Hf5Si3 [P6_3/mcm, #193]
functional: r2SCAN meta-GGA
rigidity modulus: 95 GPa
Young's modulus: 235 GPa

Tl9GaTi3O12 [Pm, #6]
functional: r2SCAN meta-GGA
rigidity modulus: 12 GPa
Young's modulus: 31 GPa

BaSc2O [Pm, #6]
functional: r2SCAN meta-GGA
rigidity modulus: 20 GPa
Young's modulus: 49 GPa

ZrNbTe8 [P4/mcc, #124]
functional: r²SCAN+rVV10
rigidity modulus: 26 GPa
Young's modulus: 63 GPa

Co3Ni4Ga5 [P-3m1, #164]
functional: r2SCAN meta-GGA
rigidity modulus: 56 GPa
Young's modulus: 153 GPa

CsSc3Te4 [P-3m1]
functional: r²SCAN+rVV10
rigidity modulus: 25 GPa
Young's modulus: 63 GPa

Na2Si4O9 (sodium tetrasilicate) [P2_1/c, #14]
functional: r²SCAN+rVV10
rigidity modulus: 33 GPa
Young's modulus: 76 GPa

NaFe(CO3)(SeO3) [R3, #146]
functional: r²SCAN+U+rVV10
rigidity modulus: 42 GPa
Young's modulus: 105 GPa

rock-salt magnesium selenide [Fm-3m, #225]
functional: r²SCAN+rVV10
rigidity modulus: 48 GPa
Young's modulus: 116 GPa

CaScMg7Sn [P4/mmm, #123]
functional: r2SCAN meta-GGA
rigidity modulus: 19 GPa
Young's modulus: 47 GPa

ZrTaBe2Si2 [P-3m1, #164]
functional: r2SCAN meta-GGA
rigidity modulus: 127 GPa
Young's modulus: 304 GPa

YbNiH3 [Pm-3m, #221]
functional: r2SCAN meta-GGA
rigidity modulus: 59 GPa
Young's modulus: 152 GPa

O3-NaScO2
functional: r²SCAN+rVV10
rigidity modulus: 82 GPa
Young's modulus: 200 GPa

Ta7Rh23Pt10 [P-6m2, #187]
functional: DFT (PBEsol)
rigidity modulus: 126 GPa
Young's modulus: 330 GPa

MoB6O12 [R-3, #148]
functional: r²SCAN+rVV10
rigidity modulus: 30 GPa
Young's modulus: 77 GPa

Mg5Zr2Rh3 [P4/mmm]
functional: r2SCAN meta-GGA
rigidity modulus: 34 GPa
Young's modulus: 87 GPa

Ga2Ge2AsTe [P-3m1]
functional: r²SCAN+rVV10
rigidity modulus: 29 GPa
Young's modulus: 72 GPa

AlGeTe [P3m1]
functional: r²SCAN+rVV10
rigidity modulus: 21 GPa
Young's modulus: 51 GPa

KMo3Te3 [P6_3/m, #176]
functional: r²SCAN+rVV10
rigidity modulus: 23 GPa
Young's modulus: 56 GPa

MnNi6Ir [Fm-3m, #225]
functional: r2SCAN meta-GGA
rigidity modulus: 105 GPa
Young's modulus: 273 GPa

CsDySe2 [R-3m, #166]
functional: r²SCAN+rVV10
rigidity modulus: 25 GPa
Young's modulus: 63 GPa

La4Ti3O12 [P-1, #2]
functional: r2SCAN meta-GGA
rigidity modulus: 65 GPa
Young's modulus: 166 GPa

HfNi2Pt [Cmcm, #63]
functional: r2SCAN meta-GGA
rigidity modulus: 87 GPa
Young's modulus: 231 GPa

Mn2FeAl [Pmma, #51]
functional: r2SCAN meta-GGA
rigidity modulus: 61 GPa
Young's modulus: 152 GPa

BaW3ReN5 [P4mm]
functional: r²SCAN+rVV10
rigidity modulus: 155 GPa
Young's modulus: 371 GPa

Re4TcC3 [P6_3/mmc, #194]
functional: r2SCAN meta-GGA
rigidity modulus: 275 GPa
Young's modulus: 674 GPa

Ni2PtIrO8 [Cmmm, #65]
functional: r²SCAN+U
rigidity modulus: 78 GPa
Young's modulus: 206 GPa

YRhGe2 [Cmcm, #63]
functional: r2SCAN meta-GGA
rigidity modulus: 32 GPa
Young's modulus: 87 GPa

Pd5Te [C2/m, #12]
functional: r2SCAN meta-GGA
rigidity modulus: 36 GPa
Young's modulus: 100 GPa

Ti8CdB14Sb [P3m1]
functional: r2SCAN meta-GGA
rigidity modulus: 143 GPa
Young's modulus: 342 GPa

SO2F2 [Fmm2]
functional: r²SCAN+rVV10
rigidity modulus: 8 GPa
Young's modulus: 19 GPa

Mg8Ni3CdSb3Te6 [P3m1]
functional: r2SCAN meta-GGA
rigidity modulus: 29 GPa
Young's modulus: 75 GPa